Calculated properties

Crystal, Space group, System, Functional, Remark, Result
AgBa₂O₆Sb, I4/m, -, MACE-MPA-0 (machine-learned potential), -, lowest optical phonon frequency at Γ (imaginary shown as negative) 22.64 1/cm
Hg₂Te₅Zn₃, I4̄m2, -, Stillinger-Weber (force field), -, average volume per atom 30.4 A^3/atom
Mg₅Sc₃, Cmmm, "Zr_Sc defect (14-fold site), 1 in 12", r2SCAN meta-GGA, -, lattice parameter a 7.318 Å; lattice constant b 10.03 Å; lattice parameter c 4.989 Å; ⟨d⟩ from the doped site to its 14 NNs 3.291 Å; volumetric strain based on volume per atom -0.539 %
(0001)-oriented InPd₃ surface, P6₃/mmc, 6.8 Å film, DFT (PBEsol), -, workfunction 4.91 eV
Cd₅HgS₅Se, Pm, -, HSE06 hybrid DFT, -, computed bandgap energy 1.32 eV
CaCuF₅, C2/c, -, DFT (PBEsol), not the ground state; doubtful, ΔE_f -2.44 eV atom⁻¹
Rb2LiAsO4, P21, "Cs substituting for Rb (7-fold site), 1 in 8", HISS, -, computed widest band gap in the vicinity of the Fermi level 6.583 eV; computed energy of the lowest unoccupied state relative to the highest occupied state 6.583 eV
MgPSr₃, Pm3̄m, "neutral Mg_Sr defect, 40-atom cell", rSCAN, -, density of electronic states g(E) within roughly 0.4 eV on either side of the Fermi level 0.817 states/eV per atom
Rh3Cu, R-3m, "(11-20) surface, 8.0 Å film", DFT-LDA, -, density of electronic states g(E) within roughly 0.2 eV on either side of the Fermi level 1.452 states/eV per atom
(001)-oriented CoGe₄Ir₂ surface, C2/m, 11.1 Å film, HSE06 hybrid DFT, -, workfunction 4.55 eV
Sr2Rh3PdGe4, P-4m2, "neutral Rh-on-Ge antisite (site 3 of 3), 30-atom cell", r2SCAN meta-GGA, -, average outward displacement of the defect's nearest neighbors 0.053 Å; displacement d_max of the most displaced host atom 0.184 Å
Ga₂MoNi₉, P4/mmm, "neutral Mo_Ga defect, 48-atom cell, from the pure elements", BEEF-vdW, doubtful: it includes the strain energy of another functional's geometry, formation enthalpy 1.66 eV
(100)-oriented Cd₃Hg₂S₃Se₂ surface, C2, 18.8 Å film, HSE06 hybrid DFT, -, surface energy σ 0.51 J/m^2
(100)-oriented MnPd₁₀ surface, C2/m, 13.4 Å film, DFT (PBEsol), -, surface energy σ 2.00 J/m^2
LaY3O6, Cm, -, r2SCAN meta-GGA, -, transverse sound velocity v_t of the polycrystalline aggregate 2.731 km/s; θ_D^el 377.1 K
Ga3BAs4, P1, "Te substituting for B, 1 in 4", DFT (PBEsol), -, total spin moment per cell 0.994 μB; largest local spin magnetic moment μ_spin 0.182 μB
(0001)-oriented Cu₂Sn₃ surface, R3̄c, 5.2 Å film, DFT-LDA, -, density of electronic states g(E) within roughly 0.2 eV on either side of the Fermi level 0.452 states/eV per atom
GaNZr₂, R3̄m, -, HSE06 hybrid DFT, -, density of electronic states g(E) within roughly 0.4 eV on either side of the Fermi level 0.313 states/eV per atom; Hill shear modulus 90.58 GPa; modulus of elasticity (Hill average) 227.4 GPa; ν_VRH 0.255; longitudinal wave speed c_L in a polycrystal 6.306 km/s; transverse sound velocity v_t of the polycrystalline aggregate 3.616 km/s
Ba₃MnO₉Ti₂, P3̄m1, -, DFT (PBEsol), doubtful, hole eff. mass (directional harmonic avg.) 2.325 m0
(100)-oriented Ag₅La₄Pd₂ surface, P2/m, 14.8 Å film, HSE06 hybrid DFT, -, workfunction 3.46 eV
CsCuK₄O₂Se, P4/mmm, "Cd_Cu defect, 1 in 4", HSE06 hybrid DFT, -, computed widest band gap in the vicinity of the Fermi level 1.560 eV; total spin moment per cell 1 μB; largest local spin magnetic moment μ_spin 0.085 μB
BaGaInMg₂, I4mm, "neutral Vac_Mg defect, 25-atom cell, from the pure elements", SevenNet-0 (machine-learned potential), -, formation enthalpy 0.94 eV
Sc₆SeTe, Amm2, -, HSE06 hybrid DFT, -, density of electronic states g(E) within roughly 0.4 eV on either side of the Fermi level 0.742 states/eV per atom; Hill shear modulus 36.51 GPa; modulus of elasticity (Hill average) 93.67 GPa; largest normal-mode wavenumber at the simulation cell's Brillouin-zone center 255.7 1/cm; ν_VRH 0.283; longitudinal wave speed c_L in a polycrystal 5.234 km/s
Mo₃S₉SeW₂, Cm, -, PET-OMat-S+D3(BJ) (machine-learned potential), without LO-TO splitting, highest Γ-point phonon frequency 442 1/cm